Crystal  Space group  System  Theory  Remark  Result
the reaction 2 Al(CH3)2Cl(g) + 1/3 [CuI]3(g) → Cu(s) + Al(CH3)2I(g) + Al(CH3)Cl2(g) + CH3(g)  -  -  RPBE//rev-vdW-DF2  this method missed its lab check, putting depositions too far uphill  electronic reaction energy 1.16 eV; reaction free energy with each gas at 1 bar (200 °C) 0.72 eV; reaction free energy with each gas at 1 bar (300 °C) 0.64 eV; reaction free energy with each gas at 1 bar (400 °C) 0.57 eV
unimolecular decomposition of isolated InH⁺ to In and H⁺  -  -  ωB97M-V//ωB97X-D3(BJ)  not checked against measurements  dissociation energy at 0 K 7.91 eV
antiperovskite Sc3InC  Pm-3m  r2SCAN structure  HSE  its Fermi surface is small, so slight doping could change this greatly  product ρλ of resistivity and mean free path (constant mean free path) 220 ×10⁻¹⁶ Ω m²
elementary step *RuCl4 + *AlH2 → *AlH2Cl + *RuCl3 on the Ru(0001) surface  -  -  rev-vdW-DF2  this method puts whole depositions too far uphill  reaction energy (each species adsorbed separately) -0.36 eV
the gas-phase dissociative electron attachment e⁻ + tmeda → (CH3)2NCH2CH2N(CH2)CH3⁻ + H  -  parent molecule: tetramethylethylenediamine  CCSD(T)//ωB97X-D3(BJ)  not checked against measurements  thermochemical threshold energy at 0 K 3.97 eV
the aqueous conversion of [Ba(OH)2(H2O)5] (distorted capped trigonal prismatic, singlet) to [Ba(OH)2(H2O)3] (trigonal bipyramidal, singlet)  -  balanced by liquid water  ωB97M-V/SMD//B3LYP-D4 with no outer waters  not checked against measurements  standard Gibbs energy change at 25 °C 9.3 kJ/mol
tetragonal (P42/nmc) Hf0.5Zr0.5O2 with In on 18.8% of the cation sites and compensating vacancies on 4.69% of the O sites  -  stress-free, one quasi-random Hf13Zr13In6O61 cell  GGA-PBEsol  the same calculation in r2SCAN+rVV10 missed its lab check; the tetragonal cell is distorted, and is tetragonal only on average; nearer to cubic than to tetragonal  mean static permittivity (at fixed strain) 29.7; lowest principal static permittivity (at fixed strain) 25.1; middle principal static permittivity (at fixed strain) 31.4; highest principal static permittivity (at fixed strain) 32.6
an isolated pair of neutral Zr and Hg atoms  -  lowest electronic state found, classical scattering by the repulsive part of the potential, Zr striking Hg at rest, by laboratory energy  scalar-relativistic r²SCAN  not checked against measurements  nuclear stopping cross section (at 145 eV) 339 eV Å²; nuclear stopping cross section (at 436 eV) 655 eV Å²; nuclear stopping cross section (at 1455 eV) 1270 eV Å²; nuclear stopping cross section (at 4364 eV) 2100 eV Å²
clean C54-TiSi2(001)  -  surface Si atom (bonded to 2 Si and 4 Ti, and to In of the adsorbate; level with the adsorbate-free surface's top heavy atom; one of 2 alike) beside reacted InMe3 (split into C2H6In (on Si and Ti) and CH3 (on Si)), 0.64 nm⁻² coverage  r²SCAN on r²SCAN+rVV10 geometries  the thin slab distorts; the surface is metastable, as it has a lower form; other products may be lower  Bader charge of Si (ground state) -0.64 e; Bader charge of Si (with the core hole, counting its charge) -1.17 e; range of the initial-state Si 2p3/2 shifts over the like atoms (highest less lowest) 0.09 eV
aqueous [TiO(C2H3O2)(OH)3(H2O)]²⁻ ion  -  distorted octahedral, singlet, ligand bound by 1 carboxyl O; ligand, in any protonation state: acetate  B3LYP-D4/C-PCM with no outer waters  -  bond length from Ti to the ligand's carboxyl O 2.489 Å; bond length from Ti to oxo 1.684 Å; shortest bond length from Ti to hydroxide 1.944 Å; longest bond length from Ti to hydroxide 1.971 Å; bond length from Ti to water 2.322 Å
Si dangling-bond defect backed by Ge, O and Si, one each, near the interface of HfO2/SiO2 on Si0.5Ge0.5(001) strained to Si  -  0.7 Å into the Si0.5Ge0.5 from interface 1, the upper (001) face of Si0.5Ge0.5 against SiO2, total charge 0, reaction: Si• + H2O → Si-OH + H  HSE  one path at one site in one model; the released atom ends up bonded, not free; not checked against measurements  energy of the transition state relative to the neutral dangling bond alone and H2O in the gas 0.56 eV
the gas-phase dissociative ionization e⁻ + RuH(CO)2 → RuH(CO) + CO⁺ + 2 e⁻  -  -  ωB97M-V//ωB97X-D3(BJ)  not checked against measurements  thermochemical threshold energy at 0 K 15.75 eV